Simulation summary

- HfO [I41md]: DFT (PBEsol) volume 11.8 Å3/atom
- HfFe4Pt [F-43m], spins up-up-down-down: DFT (LDA) magnetic moment per atom 0.00 μ_B/atom
- Ta3W2 [I4/mmm]: DFT (r2SCAN) second-order elastic constant C33 341.3 GPa, second-order elastic constant C44 52.90 GPa, Poisson's ratio (Voigt–Reuss–Hill average) 0.386, polycrystalline longitudinal elastic wave velocity vl 4.254 km s⁻¹, transverse elastic wave velocity in the polycrystal 1.835 km s⁻¹, elastic-constant Debye temperature TD 239.9 K; vs experiment: Ta0.60W0.40 (alloy, A2 (bcc), Im-3m): Debye temperature = 291 K (calorimetric, low-temperature limit)
- Sc4AgNi2Zn [R-3m]: DFT (r2SCAN) compression modulus 99 GPa
- C3S2 [Cmce]: HSE06+D3 calculated minimum direct band gap 2.911 eV
- Hg3Ga2O6 [R-3c], cell parameters taken from Sr3Ga2O6: hybrid DFT (HSE06) calculated minimum direct band gap 2.542 eV
- C16H4Cl4N4 [P-1], +1% biaxial strain in the (010) plane, other dimensions held: HSE06+D3(BJ) calculated bandgap energy 2.29 eV
- W3S2Se2Te2 [P3m1], under biaxial strain of -3% in the (0001) plane: HSE12s calculated minimum direct band gap 0.725 eV
- MgTaO2 [C2/m]: DFT (r2SCAN) average distance from the Mg site to its 6 nearest neighbors 2.038 angstrom
- ZrPt2Ga [P42/mmc]: hybrid DFT (HSE06) formation energy per atom -0.92 eV per atom
- Ir2Rh4Al3Ga3 [Pmmm]: TASK density of states within about 0.4 eV of the Fermi energy 0.319 states/eV per atom
- Rh2Co3PtAl2 [Pmmm]: r²SCAN+rVV10 magnetic moment per atom 0.83 μ_B/atom
- RuAuP [F-43m]: hybrid DFT (HSE06) calculated bandgap energy 0.00 eV
- MnNi5 [P-62m]: hybrid DFT (HSE06) density of states within about 0.2 eV of the Fermi energy 0.365 states/eV per atom, spin polarisation in the vicinity of the Fermi level -35.20 %, maximum site-projected spin moment 4.036 μB
- Sr2Zn2GeSn [P-6m2]: hybrid DFT (HSE06) calculated bandgap energy 0.00 eV
- Zn3In2Se6 [R3], uniaxial strain ∥ [11-20]: +1.5%: DFT (r2SCAN) electron band mass 0.14 m0
- stannite-type Cu2HgSnSe4, under biaxial strain of -2% in the (001) plane: DFT (PBEsol) spectral reflectance at 589 nm 32.38 %, refractive index at a wavelength of 589 nm 3.061, extinction coefficient κ (λ = 589 nm) 1.272, refractive index at a wavelength of 193 nm 1.812, extinction coefficient κ (λ = 193 nm) 1.966
- Tl3TeO3F3 [R3]: mBJ hole conductivity effective mass (directional harmonic mean) 5.385 m0, median optical excitation energy 7.835 eV
- CuMoSe4 [P1], P1 ordering, 67% unlike pairs: DFT (r2SCAN) (remark: doubtful: a label or description may not fit the structure that was computed) density of states within about 0.4 eV of the Fermi energy 0.530 states/eV per atom, relative energy vs. the P-1 ordering with 0% heteroatomic pairs 52.04 meV per atom
- Li2CdGeS3Se [Cm]: BLYP calculated minimum direct band gap 1.970 eV
- zinc-blende Si0.5Ge0.5, [001] axis strained by +2%, remaining dimensions unchanged: Tersoff (force field) strain energy per atom 3.711 meV per atom, uniaxial tensile stress (negative in compression) 2.766 GPa
- CrFCl2 [Immm], +2% biaxial strain in the (001) plane, other dimensions held: r²SCAN+rVV10 calculated bandgap energy 1.62 eV
- Mn3FeZn12 [Im-3m]: MACE-MPA-0 (machine-learned potential) lowest zone-center optical phonon frequency (negative if imaginary) 98.95 1/cm
- ordered Hg0.5Cd0.5Se0.5Te0.5 [P3m1], uniaxial strain ∥ [1-100]: +1.2%: DFT (r2SCAN) unit-cell edge length a 4.537 angstrom, c-axis length 14.71 angstrom, mass density 6.643 g/cc, average nearest-neighbor distance 2.738 angstrom, minimum distance from Cd to its nearest neighbors 2.710 angstrom, longest Cd bond length in the first coordination shell 2.858 angstrom
- Ag3AsSSe3 [Cm]: DFT (r2SCAN) (remark: doubtful: the gap is so narrow that the bands may be inverted) hole conductivity effective mass (directional harmonic mean) 0.487 m0
- Hf4GaS8 [F-43m]: SevenNet-0 (machine-learned potential) volume 21.6 Å3/atom
- ScCr2AlO6 [R3]: CHGNet 0.3.0 (machine-learned potential) second-order elastic constant C44 78.99 GPa, Poisson's ratio (Voigt–Reuss–Hill average) 0.312, polycrystalline longitudinal elastic wave velocity vl 7.780 km s⁻¹, transverse elastic wave velocity in the polycrystal 4.066 km s⁻¹, elastic-constant Debye temperature TD 622.9 K
- AgAuIn2Te4 [I-42m]: PET-OMat-S+D3(BJ) (machine-learned potential) (remark: without LO-TO splitting) ω_max(Γ) 168 1/cm
- Sr3ZnO4 [Pm-3m]: rigid-ion Morse (force field) (remark: without LO-TO splitting) ω_max(Γ) 485 1/cm
- MgB2SiN4 [I-42m]: SevenNet-0 (machine-learned potential) formation energy per atom -0.82 eV per atom
- SrRuNi3O8 [R-3m]: SevenNet-0 (machine-learned potential) (remark: without LO-TO splitting) ω_max(Γ) 547 1/cm
- FeMn2TiO6 [R3]: OFR2 magnetic moment per atom 0.60 μ_B/atom